Simulation summary

We ran rev-vdW-DF2//r2SCAN+rVV10 on the reaction Si* + H(Me2amd)(g) → Si(Me2amd)* + H* (on O) (Me2amd = N,N'-dimethylacetamidinate) at a top Si atom (originally bonded to 4 O) on amorphous SiO$_{2}$ bearing 1.4 free OH groups per nm² (lateral cell area of 1.45 nm²) (remark: not checked against measurements; a state may be metastable; one patch of a glass that a learned potential made; the site is in a strained three-membered ring; the surface is metastable, as it has a lower form) and found that its reaction energy of ligand uptake is -1.36 eV.
We ran LAK on r2SCAN geometries on an In atom (with a share of the trapped electrons; neighbours O at 2.12, 2.15, 2.27 and 2.39 Å; nearest metal In at 2.96 Å; 1.67 Å from the defect) at an O vacancy (charge 0; the missing O was bonded to 2 In and 1 Ga; nearest metals In at 1.7 Å, In at 1.9 Å, Ga at 2.3 Å, In at 3.3 Å and In at 3.7 Å) in amorphous In-Ga-Zn oxide (In:Ga:Zn = 3:1:2) (remark: such values missed their lab check, which had only other elements; a learned potential made the glass; it may ionize in a larger cell) and found that its ¹¹⁵In nuclear quadrupole coupling constant (C_Q) is 270 MHz and its asymmetry parameter η of the electric field gradient tensor is 0.36.
We ran DD-PBE0 on HSE06 geometries on a Mn atom occupying a Si lattice site in β-Si$_{3}$N$_{4}$ (charge 0, spin 3/2, about Cs symmetry, nucleus: N with 2 Si at 1.69 to 1.72 Å and 1 Mn at 1.85 Å, 1.85 Å from the atom with the most spin, mean of 2 alike) and found that its isotropic ¹⁴N hfcc is 2.00 MHz, its dipolar hyperfine coupling T of ¹⁴N (A∥ = A$_{iso}$ + 2T) is 0.82 MHz, its ¹⁴N nuclear quadrupole coupling constant is -1.18 MHz and its spin density integrated over the atom's Voronoi cell is 0.061 electrons.
When a substrate-free layer, 0.69 nm thick, parallel to the (11-20) plane of hexagonal Os (space group P6$_{3}$/mmc) (5-monolayer film, J ∥ [1-100], 300 K) is calculated with PBEsol on rescaled r2SCAN geometries (remark: not checked against measurements), the width-normalised Sharvin conductance G$_{Sh}$/W is 8.66 G₀/nm, the ballistic Landauer conductance per cross-sectional area G/A is 0.983 ×10¹⁵ S/m², the ballistic conductance per unit area relative to bulk is 0.865 and the σ/σ$_{bulk}$ in the constant relaxation time approximation with τ = τ$_{bulk}$ is 0.342.
We ran r2SCAN molecular dynamics on the recoil ejection of SiCl from the surface of initially bare Si(100), with buckled dimers (p(2×2)), then modified (added Cl: 6.8 per nm²) (kick along the outward normal to the group SiCl as a whole, which has 3 Si-Si bonds to the surface and whose Si lies 1.94 Å below the highest atom, 1.18 nm² cell at 0 K, one trajectory after a recoil of 9.526 eV) and found that its increase in potential energy at t = 120.14 fs is 7.16 eV and its increase in potential energy at t = 153.33 fs is 7.29 eV.
We ran harmonic transition-state theory on optB88-vdW//rev-vdW-DF2 on the surface step NH$_{3}$* + F* → NH$_{2}$* + HF* on the (111) face of copper (remark: the same calculation in rev-vdW-DF2 missed its lab check on barriers) and found that its log10 of the forward rate constant in site⁻¹ s⁻¹ at 200 °C and unit coverages is 5.3, its log10 of the forward rate constant in site⁻¹ s⁻¹ at 300 °C and unit coverages is 6.4, its log10 of the forward rate constant in site⁻¹ s⁻¹ at 400 °C and unit coverages is 7.3 and its log10(k$_{rev}$/s⁻¹) at 300 °C, per site at unit coverages is 12.1.
When gaseous TiF2Cl2 (name: dichlorodifluorotitanium) is calculated with ωB97M-V//ωB97X-D3(BJ), the contribution of chlorine 3p atomic orbitals to the molecular orbital that loses an electron on vertical ionization is 97 % and the root-mean-square (RMS) radius of the orbital from which the electron is removed in vertical ionization is 2.1 Å.
When an In-site vacancy adjacent to a N atom occupying an O lattice site in monoclinic InGaZnO$_{4}$ (space group P2/m) (Ga and Zn ordered in rows, charge +2, C1 symmetry, local vibrational mode: the 2nd highest of 3, an asymmetric O-N-O stretch) is calculated with HSE06 at r2SCAN's lattice (remark: its lab check passed, but had no case like this), the harmonic vibrational frequency is 1295 1/cm.
We ran RPBE//r2SCAN+rVV10 on the reaction F(g) → F(surface) on TiN(111), with a full layer of O in the places of the next N, after adsorbing 3.2 F per nm² (0.93 nm² cell) (remark: not checked against measurements; a rebuilt layer, which a real surface needn't reach) and found that its mean ΔE$_{rxn}$ from zero up to this coverage is -5.06 eV.
When cyclo[CH2CH2CH2CH2CH] adsorbed on N-terminated ε-TaN(10-11) is calculated with RPBE//rev-vdW-DF2 (remark: the same calculation in rev-vdW-DF2 missed its lab check), the E$_{form}$ using CH$_{4}$ gas and H$_{2}$ gas as references is 4.40 eV.
We ran PBE0-D3(BJ)//ωB97X-D3(BJ) on the gas-phase ion-pair formation e⁻ + Si(nPr)Cl3 → SiCl3⁻ + nPr⁺ (rearranged) + e⁻ (remark: not checked against measurements) and found that its E$_{th}$ (thermochemical, 0 K) is 8.13 eV.
When gaseous SiCl2(OH) (name: dichloro(hydroxo)silicon) is calculated with ωB97M-V without VV10//ωB97X-D3(BJ), the magnitude of the dipole moment is 1.83 D.
When a C atom (in C8H10O2Ru; bonded to 3 H and C; one of 2 alike) of the adsorbed product of the step Ru(dmbd)(CO)3 → Ru(dmbd)(CO)2* + CO* (dmbd = 2,3-dimethylbutadiene) on bare Al(111) (coverage 0.91 per nm²) is calculated with r2SCAN+rVV10 (remark: the product may have lower forms), the minimum C–H bond length is 1.09 Å, the largest bonded C–H distance is 1.10 Å, the interatomic distance between bonded C atoms is 1.49 Å and the height above the topmost non-hydrogen atom of the adsorbate-free surface is 3.2 Å.
We ran r2SCAN with half a core hole on an O atom (neighbours In at 2.16 Å (which has 6 O), In at 2.16 Å (6 O), In at 2.22 Å (5 O), In at 2.32 Å (4 O); 3.7 Å from the defect) at an O vacancy (charge 0; the missing O was bonded to 4 In; nearest metals In at 1.7 Å, In at 2.1 Å, In at 2.5 Å, In at 2.6 Å and Ga at 3.8 Å) in non-crystalline In-Ga oxide of metal composition In:Ga = 1:1 (convolved with a 1 eV broadening function, energies calibrated on the observed peak of ZnO) (remark: such values missed their lab check; a learned potential made the glass; includes a lasting rearrangement of the glass) and found that its O K-edge onset energy (σ = 0.25 Mb) is 531.19 eV, its center of mass of the O K-edge XAS spectrum between 528 and 548 eV is 538.40 eV, its X-ray absorption peak energy E$_{p}$ (O K edge, 1st of 3 peaks) is 533.3 eV, its energy of the 2nd of 3 peaks in the O K-edge XANES is 536.0 eV and its energy of the 3rd of 3 absorption maxima at the oxygen K edge is 540.8 eV.
When polar orthorhombic (Pca21) ZrO$_{2}$ (stress-free, uniform polarization reversal with the polar and spacer layers swapping roles) is calculated with GGA-PBEsol (remark: the same calculation in r2SCAN+rVV10 missed its lab check; another path to the same state is lower; real films switch at far lower fields), the intrinsic coercive field for forward switching, from the steepest slope of the energy path is 16.6 MV/cm and the intrinsic coercive field from the maximum slope of the switching path, backward is 16.7 MV/cm.
When an N atom (bonded to 5 Ti at 2.11 to 2.17 Å and 1 Hf at 2.19 Å; in the electrode's outer plane against the amorphous HfO2) in a stack of a-HfO$_{2}$/a-SiO$_{2}$ MIM structure (TiN(001) electrodes, added O dose of 1.7 × 10¹⁴ atoms/cm²) is calculated with r²SCAN (remark: one small model of the interface), the N Bader charge (ground state) is -1.84 e.